DFT results

compound	space group	system	theory	remark	result
a shorted capacitor of polar (Pca21) Hf0.5Zr0.5O2 (001) between RuAl(110) electrodes	-	8 cation planes thick, ordered alloy, CsCl-type RuAl strained to fit the film, abrupt single-domain model, polarization counted from cubic fluorite, polarized from bottom to top, with one O moved from the film's outermost layer into the electrode at the bottom interface, one per 79 Å², neutral cell	r2SCAN+rVV10	not checked against measurements	distance from the moved O to the nearest O (after relaxation) 2.64 Å; distance from the moved O to the nearest Al (after relaxation) 1.80 Å
amorphous SiO2 with 4.1 OH per nm²	-	band of the antisymmetric Si-O stretch of O bonded to C and Si (mixed with the skeletal bend at Si bonded to C and three O; one mode per cell) at the reacting site after the step O-H* + SiPh(OMe)3 → O-SiPh(OMe)2* + MeOH, 1.5 nm² cell	r2SCAN+rVV10	one small patch, and a learned potential made the glass; the product may have lower forms	bond length averaged over the stretching bonds 1.630 Å; longitudinal Cartesian force constant between the bonded atoms 25.5 eV/Å²; relative weight of the specified vibration in the band 57 %
bare TiN(100) slab	-	inhibitor layer of butylphosphonic acid (bound by BuPO3H2 → PC4H10O3* + ½ H2), cell footprint 1.78 nm²	rev-vdW-DF2//r2SCAN+rVV10	r2SCAN+rVV10 missed its lab check on layers' densities and losses; its electronic state is in doubt	ΔE per molecule added, θ = 3.9 → 4.5 nm⁻² -3.22 eV; ΔE per molecule added, θ = 4.5 → 5 nm⁻² -2.96 eV; ΔE per molecule added, θ = 5 → 5.6 nm⁻² -3.01 eV; ΔE per molecule added, θ = 5.6 → 6.2 nm⁻² 7.27 eV
OH adsorbed on bare amorphous InGaZnO4	-	coverage 0.86 per nm², intact	r2SCAN+rVV10	the gap nearly closes, so it's sensitive to the cell and method; one small patch, and a learned potential made the glass	shortest bond from adsorbate O to surface Zn 1.94 Å; largest adsorption-induced change in O-H bond length -0.013 Å
α-Al3Y	-	monocrystalline, zero surface specularity, mean over crystallographic orientations	RPBE + a Boltzmann size-effect model	not checked against measurements; its bulk resistivity comes from a calculation that missed its lab check	295 K resistivity of a square nanowire, 5 nm × 5 nm cross-section 64.1 μΩ·cm; 295 K resistivity of a square nanowire, 10 nm × 10 nm cross-section 42.1 μΩ·cm; 295 K resistivity of a square nanowire, 20 nm × 20 nm cross-section 31.0 μΩ·cm; 295 K resistivity of a square nanowire, 50 nm × 50 nm cross-section 24.5 μΩ·cm
zinc- and silicon-codoped wurtzite AlN, with 16.7% and 16.7% of cation sites occupied, respectively	-	(0001) film, equibiaxial strain 0%, one SQS realization, cell contents Al32Zn8Si8N48	PBEsol	not checked against measurements	lattice constant a 3.105 Å; cell parameter c 5.007 Å
amorphous In-Ga-Zn-O (In:Ga:Zn = 1:3:2)	-	Ga atom (bonded to 5 O; 3.86 Å from the defect) at an O vacancy (charge +2; the missing O was bonded to 1 In, 1 Ga and 1 Zn; nearest metals Zn at 2.4 Å, In at 2.5 Å, Ga at 2.8 Å, Zn at 3.1 Å and Zn at 3.3 Å)	r2SCAN	such values missed their lab check; a learned potential made the glass	⁷¹Ga quadrupolar coupling constant C_Q 30.1 MHz; EFG tensor asymmetry 0.64
gaseous SnCl(OH)3⁺	-	doublet, cation of: chlorotrihydroxotin	ωB97X-D3(BJ)	-	zero-point energy 1.120 eV; minimum harmonic frequency ω_min 105 cm-1; highest harmonic frequency 3835 cm-1
t-phase ZrO2 (P42/nmc) with 12.5% Dy (cation-site basis) and 3.12% compensating O vacancies (O-site basis)	-	relaxed lattice parameters and positions (zero stress), one Zr28Dy4O62 SQS, no configurational averaging	r2SCAN+rVV10	-	effective CN of Dy 7.8; average bond distance of Dy to its bonded neighbors 2.342 Å; effective CN of Zr 6.7; average bond distance of Zr to its bonded neighbors 2.155 Å; effective CN of O 3.5; average bond distance of O to its bonded neighbors 2.173 Å
reaction CF3CO(g) + e⁻ → CF3(g) + CO⁺(g) + 2e⁻	-	parent molecule: trifluoroacetyl radical	r2SCAN-D4//ωB97X-D3(BJ)	not checked against measurements	thermodynamic energy threshold E_thr at 0 K 14.27 eV
sublimation Ag2(thd)2(PEt3)2(s) → Ag2(thd)2(PEt3)2(g)	-	molecular solid crystallizing in P-1, primitive cell containing 2 formula units	rev-vdW-DF2	this method missed its lab check on differences between like compounds; this functional's sublimation energies depend on the pseudopotentials	energy of sublimation in the static-lattice approximation 202.7 kJ/mol; approximate solid-to-gas enthalpy change at 298 K (static energy change − 2RT) 197.7 kJ/mol; intermolecular cohesive energy (molecules fixed in their crystal conformation) 214.8 kJ/mol; intramolecular energy change on going from the crystal conformation to the relaxed gas-phase conformation -12.1 kJ/mol
H_i defect in amorphous In-Zn oxide, cation ratio In:Zn = 5:1	-	q = -1, O–H configuration, O bonds to In/Zn/In of 2.19/2.24/2.27 Å, second-shortest H–O distance 1.77 Å	r2SCAN	a learned potential made the glass; this method's wavenumbers just missed their lab check	harmonic O-H stretching frequency 3199 cm-1; d_O-H 0.991 Å; H Bader charge 0.58 e
wurtzite GaN	P63mc	Mg on Ga's site next to a vacancy of N, charge +1, spin 1/2, about Cs symmetry, nucleus: N with 4 Ga at 1.90 to 1.97 Å, 1.9 Å from the atom with the most spin, mean of 2 alike	r2SCAN on HSE06 geometries	this charge is never the stable one; in a test radical the isotropic part was over 25% off the all-electron value	a_iso(¹⁴N) 6.37 MHz; dipolar hyperfine coupling T of ¹⁴N (A∥ = A_iso + 2T) 1.74 MHz
anatase TiO2 supercell of 8 formula units with 2 Ti replaced by Al and 1 O vacancy	-	lowest arrangement found, (101) film at -2% biaxial strain, space group P-1, the ideal anatase cell's axes	r2SCAN+rVV10	this method missed its lab check; the anatase cell is partly reconstructed; functionals give different space groups; for one orientation of the dopants; r2SCAN+rVV10 missed a lab check of how strain shifts anatase's soft mode	soft phonon frequency for polarization along a 357 cm-1; soft TO mode frequency for E ∥ b 132 cm-1; soft-mode wavenumber along c 333 cm-1; soft-mode fraction of the ionic dielectric constant along a 0.11; b-axis soft-mode contribution normalized to the b-axis ionic dielectric constant 0.12; soft-mode fraction of the ionic dielectric constant along c 0.34
dissociation of adsorbed CH2CHCH2 into adsorbed CH2CHCH and H on the Al/Ni-terminated NiAl(110) surface	-	-	harmonic transition-state theory on rev-vdW-DF2	this method missed its lab check on barriers	200 °C forward rate constant, log10(k/s⁻¹) 4.7; 300 °C forward rate constant, log10(k/s⁻¹) 6.0; 400 °C forward rate constant, log10(k/s⁻¹) 7.0; log10 of the reverse rate constant in s⁻¹ at 300 °C, per site at unit coverages 6.9
2×1 reconstructed (100) face of silicon with one OH and one hydrogen per dimer in a same-side arrangement along the row, after 2.5 OH groups per square nanometer are swapped for chlorine	-	recoil ejection of Cl from the surface, T = 0 K, cell area A = 1.18 nm², outward recoil ⊥ surface, Cl bound to 1 surface Si, height −0.16 Å relative to the topmost atom	r2SCAN	Bader's method divides the host's own bonds unreliably	mean partial charge from Bader analysis on the silicon attached to it before momentum transfer 0.63 e
antipolar Pbca ZrO2 co-doped with 3.12% Al and 3.12% Gd on the cation sublattice and charge-compensated by 1.56% vacancies on the O sublattice	-	relaxed lattice parameters and positions (zero stress), one Zr30AlGdO63 SQS, no configurational averaging	PBEsol	not checked against measurements; 4f levels left out	calculated band-gap energy (counting any defect levels) 3.8 eV
elementary step Al(CH3)2Cl* + RuCl4* → Al(CH3)2Cl2* + RuCl3* on Al-terminated RuAl(100)	-	-	rev-vdW-DF2	close to its periodic image, so may depend on the cell's size; further bonds break past the saddle	TS Ru···Cl distance (bond cleavage) 2.99 Å; Al-Cl bond length in the transition state (forming bond) 3.58 Å; ν‡ (magnitude of the imaginary frequency, fixed slab) 105 cm-1; net adsorbate charge at the transition state from Bader analysis -3.41 e; ZPE correction to the forward barrier 0.01 eV
Si3Ge (P-4m2) with As on 1.56% of the Ge sites (1.9×10²⁰ cm⁻³)	-	ordered alloy, periodic array of neutral dopants, at the undoped r2SCAN lattice, no spin-orbit coupling	TASK on r2SCAN geometries	not checked against measurements; the sampled k-points may miss some valleys	EF − E_CBM 0.271 eV
the third transition state in the aqueous cleavage of the Si-O bond of SiF3-OSi(CH3)3 (a cluster model of a silylated oxide or low-k film) by HF2⁻	-	3 further explicit waters, etchant at 1 mol/L, associative path; at this point: Si-O breaks	ωB97M-V/SMD//B3LYP-D4	-	Wiberg bond order between the central Si and the leaving O 0.04; net atomic charge of the silicon centre from intrinsic atomic orbitals 2.08 e; IAO charge q(O) of the leaving atom -0.87 e
gaseous Ta(NH2)	-	name: amidotantalum	CCSD(T)//ωB97X-D3(BJ)	not checked against measurements	E(neutral) − E(anion) with both at the neutral equilibrium geometry 0.24 eV; EA (adiabatic) 0.30 eV; first VDE of the corresponding monoanion 0.35 eV
second transition state in the aqueous oxidation of the Si-Si bond of Si(OH)2F-SiH3 (a cluster model of silicon) by peracetic acid	-	3 further explicit waters, etchant at 1 mol/L, multistep oxidation; at this point: Si-O forms, Si-Si breaks, O-O breaks and H transfer	B3LYP-D4/C-PCM	-	Si(central)–Si(leaving) bond length 2.428 Å; magnitude of the imaginary frequency ν‡ 448 cm-1
beta-silicon nitride	-	Si_N–H_i pair, charge +1, spin 1/2, on the N site with 3 Si at a mean 1.74 Å, about Cs symmetry, nucleus: N with 3 Si at 1.68 to 1.73 Å, 3.12 Å from the atom with the most spin	HSE06	this charge is never the stable one	principal component of A(¹⁴N) with the smallest absolute value 12.6 MHz; intermediate-magnitude principal value of the ¹⁴N hyperfine tensor 12.8 MHz; ¹⁴N hyperfine A-tensor eigenvalue with the largest absolute value 19.1 MHz; core polarisation term of the ¹⁴N isotropic HFCC -1.69 MHz
Zn_Rh in Rh(110) (site depth 1.2 Å)	-	-	RPBE on rescaled rev-vdW-DF2 geometries	the same calculation in rev-vdW-DF2 missed its lab check on pure metals	substitutional energy of Zn at the Rh site (μ_Zn and μ_Rh from the pure solids) -0.69 eV; segregation energy E_seg with respect to the same type of site at a depth of 5.2 Å (negative if this site is favoured) -0.17 eV
B + Pt system (two neutral atoms in free space)	-	lowest state found, a positive value means Pt is the positive end of the dipole	scalar-relativistic r2SCAN	-	dipole moment at R = 1.1 Å 0.34 D; dipole moment at R = 1.2 Å 0.60 D; dipole moment at R = 1.3 Å 0.78 D; dipole moment at R = 1.4 Å 0.91 D; dipole moment at R = 1.5 Å 1.01 D
interstitial O in amorphous In-Ga-Zn oxide (In:Ga:Zn = 4:1:1)	-	at a site where it rests at charge 0 as a peroxide ion, with O bonded to Zn at 2.01 Å, In at 2.21 Å, In at 2.65 Å, and O bonded to In at 2.20 Å, In at 2.26 Å	r2SCAN	a learned potential made the glass; not checked against measurements, and a related check on crystals missed; one site in one model; includes a lasting rearrangement of the glass	charge-state transition level (0/2-) referenced to the VBM 1.11 eV
CO2* → CO* + O* on Co(0001)	-	-	harmonic transition-state theory on optB88-vdW//rev-vdW-DF2	the same calculation in rev-vdW-DF2 missed its lab check on barriers	200 °C forward rate constant, log10(k/s⁻¹) 8.9; 300 °C forward rate constant, log10(k/s⁻¹) 9.2; 400 °C forward rate constant, log10(k/s⁻¹) 9.5; log10 of the reverse rate constant in s⁻¹ at 300 °C, per site at unit coverages 0.6; base-10 logarithm of the reactive sticking coefficient at 300 °C -2.9
amorphous Al2O3 surface bearing 7.2 OH groups per nm²	-	HfCl4 adsorbed on a full inhibitor layer of ethanol (bound by EtOH + OH* → C2H5O* + H2O; 5.4 per nm²), less one molecule per cell,, cell footprint 1.11 nm²	ωB97M-V//r2SCAN+rVV10	not checked against measurements; one patch of a glass that a learned potential made; the slab has a lower form	non-dissociative adsorption energy (negative if bound) -1.68 eV
CH adlayer on Si-terminated MnP-type RhSi(011) (b < a < c)	-	1.58 nm² of surface per periodic cell	optB88-vdW//rev-vdW-DF2	not checked against measurements	average formation energy per adsorbate at a coverage of 0.6 nm⁻², relative to gas-phase CH4 and H2 2.03 eV
amorphous In-Ga-Zn oxide (In:Ga:Zn = 5:1:6)	-	Zn atom (bonded to 5 O at 1.94 to 2.35 Å), defect-free, quenched sample 1	LAK on r2SCAN geometries	such values missed their lab check; a learned potential made the glass	C_Q(⁶⁷Zn) -25.6 MHz
adlayer of Me-amd on Si-terminated NiSi2(111)	-	1.54 nm² cell, Me-amd: N,N'-dimethylacetamidinate	rev-vdW-DF2	-	electron work function at a surface coverage of 2.6 nm⁻² 2.03 eV; mean Bader partial charge summed over each adsorbate, at 2.6 adsorbates per square nanometer -0.92 e; electron work function at a surface coverage of 3.3 nm⁻² 1.78 eV; mean Bader partial charge summed over each adsorbate, at 3.3 adsorbates per square nanometer -0.93 e; electron work function at a surface coverage of 3.9 nm⁻² 1.72 eV; mean Bader partial charge summed over each adsorbate, at 3.9 adsorbates per square nanometer -0.94 e
N occupying the oxygen site in amorphous 2:1:2 In-Ga-Zn oxide	-	original O-site coordination: 1 Zn + 3 In at 2.01, 2.08, 2.19 and 2.24 Å, respectively	r2SCAN	a learned potential made the glass; not checked against measurements, and a related check on crystals missed; a single hole may be bound too weakly; one site in one model	charge-state transition level (+/0) under the CBM 0.42 eV; charge-state transition level (0/-) under the CBM 0.73 eV; charge-state transition level (+/0) referenced to the VBM 0.88 eV; charge-state transition level (0/-) referenced to the VBM 0.57 eV